In-Ga-Zn oxide (amorphous, 3:1:2 metal atomic ratio), O vacancy holding one H (charge 0; as H on metal; the missing O was bonded to 2 In, 1 Ga and 1 Zn; nearest metals Zn at 1.9 Å, Ga at 2.0 Å, In at 2.1 Å, In at 2.2 Å and Ga at 3.7 Å) | HSE06 on r²SCAN geometries (remark: not checked against measurements; a learned potential made the glass; it may ionize in a larger cell; this form is never the stable one in HSE06) | standard deviation of the full EPR spectrum due to In, Ga and H hyperfine splittings: 712.7 mT | rms EPR linewidth ΔB_rms (whole pattern, In, Ga and H hyperfine structure, top-contributing nucleus left out): 39.1 mT | normalized participation ratio of the spin density (~170-atom cell): 0.029
gas-phase dissociative electron attachment e⁻ + HfCl3(NHtBu) → HfCl3⁻ + NHtBu | r²SCAN-D4//ωB97X-D3(BJ) (remark: not checked against measurements) | 0 K thermochemical threshold energy: 3.26 eV
stepped 4H-SiC(000-1) surface with bilayer steps, H-terminated except at the reaction site, reaction SiCl3CH3(g) → SiCl2CH3* + Cl* (dissociative adsorption; SiCl2CH3 goes to the C atom and Cl to the Si atom) at an atom of a step's edge and a top atom bonded to it (bare Si and bare C), 2.62 nm² supercell | transition-state theory on ωB97M-V//r²SCAN+rVV10 (remark: r2SCAN+rVV10 missed its lab check on barriers) | lg(r/s⁻¹) per free surface site, gas → TS, 1 Torr, 1100 °C: 2.3 | lg(r/s⁻¹) per free surface site, gas → TS, 1 Torr, 1350 °C: 2.1 | lg(r/s⁻¹) per free surface site, gas → TS, 1 Torr, 1600 °C: 2.0 | log10 k_ads→TS (k in s⁻¹) at 1100 °C: 11.1 | log10 k_ads→TS (k in s⁻¹) at 1350 °C: 11.2 | log10 k_ads→TS (k in s⁻¹) at 1600 °C: 11.2
hydrogen ingress at the Al/Sc-terminated (111) face of Al3Sc, θ_H = 1.1 atoms/nm², lowest subsurface minimum ≤ 2.15 Å deep → lowest minimum 2.15–4.3 Å deep, tunneling excluded | r²SCAN+rVV10 + harmonic transition-state theory on rescaled rev-vdW-DF2 geometries and vibrations (remark: not checked against measurements) | rate constant at 200 °C expressed as log₁₀(k/s⁻¹): 9.2 | rate constant at 300 °C expressed as log₁₀(k/s⁻¹): 9.8 | rate constant at 400 °C expressed as log₁₀(k/s⁻¹): 10.3